Calculated properties

a-InGaZnO4 cooled at a rate of 270 × 10¹² K/s, Zn atom (bonded to 5 O; 2.51 Å from the defect) at interstitial H (charge +1; as a hydroxyl; nearest metals Zn at 2.5 Å, Zn at 2.5 Å, In at 2.7 Å, Ga at 3.0 Å and Ga at 3.0 Å)
functional: DFT-r2SCAN
remark: such values missed their lab check; a learned potential made the glass; the sign means little, as η is near 1
⁶⁷Zn quadrupole coupling C_Q (eQV_zz/h): 8.6 MHz
EFG asymmetry parameter η: 0.96